crystal  system  functional  remark  reflected Ar kinetic energy [eV]  fraction of incident energy retained by the reflected Ar [%]
Si(100)-(2×1), with one H on each dimer atom, after adding 2.5 HCl per nm²  one impact of a neutral 25 eV Ar atom, incident along the normal, on a line that passes 0.89 Å from H 0.8 Å below the top and 0.40 Å from Si 2.1 Å below the top, slab at 0 K  PBEsol molecular dynamics  not checked against measurements; one trajectory, not a mean  1.14  4.6